Computed values

1:2 ordered perovskite Ba3CaTa2O9 was studied in MACE-MPA-0 (machine-learned potential), where its average volume per atom equals 15.2 Å^3/atom.
Within GGA-PBEsol, Cs3RbNa4Se2Te2 in I4mm is found to have a longitudinal wave velocity of the polycrystalline aggregate of 2.783 km s⁻¹, a polycrystalline transverse sound velocity of 1.529 km s⁻¹ and a Debye temperature ΘD from the average sound velocity of 154.9 K.
Within r²SCAN, SrCoF6 in R-3m (+0.75% [1-100] uniaxial strain) is found to have a unit-cell parameter c of 6.859 angstrom, a ρ_calc of 4.282 g/cm^3, an average nearest-neighbour interatomic distance of 1.945 angstrom, a min. F–1NN distance of 1.845 angstrom, a first-shell F bond distance (max.) of 1.846 angstrom and an average transverse strain of -0.249 %.
Within r²SCAN, Sc2S in P-3m1 (+3.6% uniaxial strain along [1-100]) is found to have an average transverse strain of -0.847 %.
InAl4P3Sb2 in R3m was studied in GGA-PBEsol, where its polycrystalline transverse sound velocity equals 3.016 km s⁻¹ and its Debye temperature ΘD from the average sound velocity equals 343.6 K.
Mg2Zn2S3Te in P3m1 (under 4 GPa) was studied in GGA-PBEsol (remark: without LO-TO splitting), where its highest optical phonon frequency at Γ equals 419 cm^-1.
ferroelectric LiNbO3 (+2.4% strain along [0001], no Poisson relaxation) was studied in GGA-PBEsol, where its computed electronic band gap equals 3.47 eV. In experiments on unstrained LiNbO3 (R3c), the band gap is 4.0 eV (approximate).
LuAl2GaN4 in Pmm2 was studied in r²SCAN, where its hole conductivity effective mass (directional harmonic mean) equals 1.794 m_e.
Within MS0, Y2CuAl in Fm-3m is found to have an average volume per atom of 22.7 Å^3/atom.
Within r²SCAN, Zn5SSe4 in R3m is found to have a low-frequency dielectric constant of 9.3.
Within r²SCAN, Zr3Pt2NiGa3 in P-62m is found to have a computed electronic band gap of 0.00 eV.
Within HSE, SrCaSi4 in P-3m1 is found to have an electronic density of states near the Fermi level (within about 0.2 eV) of 0.147 states/eV per atom.
TlCl2Br in Cm (under 3 GPa) was studied in HSE06+D3, where its average volume per atom equals 26.2 Å^3/atom.
Within BLYP, V2MoCr in Fm-3m (+1.5% strain along [110], no Poisson relaxation) is found to have an electronic density of states near the Fermi level (within about 0.2 eV) of 0.880 states/eV per atom, an average band velocity magnitude at EF of 5.004 10⁵ m/s, a strain energy per atom of 2.433 meV/atom and a uniaxial tensile stress (negative in compression) of 3.809 GPa.
LiAlC2O6 in R-3 was studied in mBJ, where its average electron effective mass equals 1.44 m_e.
Within MN15-L, Sr2AgMg in Amm2 is found to have a computed electronic band gap of 0.00 eV.